Simulation summary

Zn4S2SeTe [Pm], uniaxial strain ε = -0.8% along [100] by PET-MAD-S 1.6+D3(BJ) (machine-learned potential) => cell volume per atom 22.0 A^3/atom
PbCO2Cl [C2/m], (010)-plane biaxial strain: +2% by r2SCAN (remark: without LO-TO splitting) => highest-frequency Γ mode without LO–TO splitting 1652 cm-1